DFT results

hybrid DFT (HSE06) predicts that LiIrTe2 (P-3m1, #164) has a calculated lowest direct bandgap of 1.043 eV.